First-principles data

amorphous InGaZnO4 generated with a cooling rate of 270 K/ps, In atom (bonded to 6 O at 2.07 to 2.32 Å), quenched sample no. 2, free of defects | HSE06 on r2SCAN geometries (remark: such values missed their lab check, which had only other elements; a learned potential made the glass; the sign means little, as η is near 1) | nuclear quadrupole interaction constant C_Q(¹¹⁵In) 291 MHz